compound & symmetry & system & theory & E$_{form}$ [eV] \\
\hline
ordered CdS$_{0.5}$Te$_{0.5}$ & P3m1, No. 156 & neutral tellurium interstitial, relative to the pure elements, supercell of 36 atoms & r2SCAN & 1.48 \\